First-principles data

Calculations on monoclinic NaLi2Rh3O6 (space group C2/m) with r2SCAN yield an E_mix (ref. NaRhO2 and LiRhO2, both R-3m) of 14.74 meV per atom.